{"compound": "reaction Ru(acac)2(CO)2* → Ru(acac)2(CO)* + CO* on Ru(0001) precovered with 5.7 CO per nm²", "system": "1.59 nm² cell, acac: acetylacetonate", "method": "rev-vdW-DF2", "remark": "this method missed its lab check on clean surfaces' barriers; it binds differently on the clean surface", "change in transition-state energy from the clean surface, with both energies relative to the gas [eV]": 0.17}
{"compound": "the reaction EtCpH* → (EtCp)* + H* on Ni/Si-terminated NiSi(111) precovered with 1.9 (EtCp) per nm²", "system": "1.54 nm² cell, EtCpH: 1-ethylcyclopentadiene", "method": "rev-vdW-DF2", "remark": "this method missed its lab check on clean surfaces' barriers; the clean surface's cell may differ in width", "change in transition-state energy from the clean surface, with both energies relative to the gas [eV]": 0.18}
{"compound": "the reaction Al(CH3)3* → Al(CH3)2* + CH3* on Mo(321) precovered with 3.6 N(CH3)2 per nm²", "system": "1.11 nm² cell", "method": "optB88-vdW//rev-vdW-DF2", "remark": "the same calculation in rev-vdW-DF2 missed its lab check on clean surfaces' barriers; the layer rearranges into a higher form than its reference, and a lower one may exist; the clean surface's value is doubtful", "change in transition-state energy from the clean surface, with both energies relative to the gas [eV]": 1.85}
{"compound": "reaction Rh(hfac)(CO)2* → Rh(CO)2* + hfac* on Rh(211) precovered with 5.6 CO per nm²", "system": "1.78 nm² cell, hfac: hexafluoroacetylacetonate", "method": "r2SCAN+rVV10//rev-vdW-DF2", "remark": "the same calculation in rev-vdW-DF2 missed its lab check on clean surfaces' barriers; the barrier may be too high, as the path starts above the reactants' lowest state; DFT didn't follow the whole path; the slab's lower magnetic state isn't used; it binds differently on the clean surface; the clean surface's value is doubtful", "change in transition-state energy from the clean surface, with both energies relative to the gas [eV]": 2.11}
{"compound": "the reaction H2O* → OH* + H* on Ir(211) precovered with 1.6 (Cp) per nm²", "system": "1.82 nm² cell", "method": "rev-vdW-DF2", "remark": "this method missed its lab check on clean surfaces' barriers; the clean surface's cell may differ in width", "change in transition-state energy from the clean surface, with both energies relative to the gas [eV]": 0.03}
{"compound": "decomposition of SiH2I2* to SiHI2* + H* over silicon-terminated TaSi2(10-12) with preadsorbed iodine (6.5 atoms/nm²)", "system": "in-plane cell area 1.53 nm²", "method": "r2SCAN+rVV10//rev-vdW-DF2", "remark": "the same calculation in rev-vdW-DF2 missed its lab check on clean surfaces' barriers; the barrier may be far too high, as the path may not begin at the reactant's lowest pose; the surface itself rearranges; the search may have missed a lower arrangement of the layer; a lower path, on which other bonds change too, may exist; it binds differently on the clean surface; the clean surface's value is doubtful", "change in transition-state energy from the clean surface, with both energies relative to the gas [eV]": 3.09}
{"compound": "the reaction Al(CH3)3* → Al(CH3)2* + CH3* on Al-terminated γ-TiAl(110) precovered with 4.4 N(CH3)2 per nm²", "system": "1.37 nm² cell", "method": "rev-vdW-DF2", "remark": "this method missed its lab check on clean surfaces' barriers; the saddle has no imaginary mode on a rigid slab; the layer rearranges into a higher form than its reference, and a lower one may exist; it binds differently on the clean surface", "change in transition-state energy from the clean surface, with both energies relative to the gas [eV]": 1.93}